SOGGA gives CdHg2ZnTe4 (space group I-4) a volume of 32 Å³ per atom.